Simulation summary

compound, symmetry, system, method, remark, result
TlMgSbBr6, No. 162, -, SCAN+rVV10, doubtful: it relaxed to a cell whose proportions differ from the given one's by over 8%, mean atomic volume 34 Å^3/atom
Mg2Sc2Pd3Pt9, I4/mmm, -, BEEF-vdW, -, electronic DOS in a window of about ±0.4 eV centered on the Fermi energy 0.799 states/eV per atom
MgY2S3, P-3m1, -, TM, -, heat of formation -1.9 eV per atom
Sr3Hf2Se7, No. 139, fixed Ba3Hf2Se7 cell, GGA-PBEsol, -, calculated minimum direct band gap 0.610 eV